Computed values

HISS run on O vacancy with added N near the amorphous HfO2/amorphous In2O3 interface, 2.4 Å into the a-In2O3 from interface 1 (remark: one site in one model; shallow levels aren't counted; includes a wider rearrangement of the stack) finished: lowest-formation-energy charge state with the Fermi level at the valence band edge of amorphous In2O3 = 4 e, q at EF = E_CBM of amorphous In2O3 = -1 e